Computed values

Ni on the Al sublattice at the Σ5 (210)[001] symmetric tilt GB of Cu3Au-type Al3Sc, one segregated atom for every 1.12 nm² of boundary by r2SCAN meta-GGA (remark: not checked against measurements) -> segregation energy at the most stable site, relative to a substitutional site in bulk Al3Sc (negative = favorable segregation) -0.96 eV